Computed values

When the gas-phase reaction AsEt3 → AsEt2 + Et is calculated with ωB97M-V//PBE0-D3(BJ), the reaction enthalpy for bond cleavage at 298 K is 258.6 kJ/mol, the ΔG (298 K, 1 bar) is 200 kJ/mol, the ΔG (500 K, 1 bar) is 160 kJ/mol and the ΔG (700 K, 1 bar) is 120 kJ/mol.
When an ordered monolayer of the alkyne C8H6 (R-C≡CH → RCC* + ½ H2, R = phenyl) on adsorbate-free Cu(111) surface (5.21 molecules per nm², 2 per cell) is calculated with rev-vdW-DF2 (remark: this kind of calculation missed its lab check), the monolayer thickness (top atom of the uncoated surface to top atom of the molecules, excluding H) is 6.3 Å.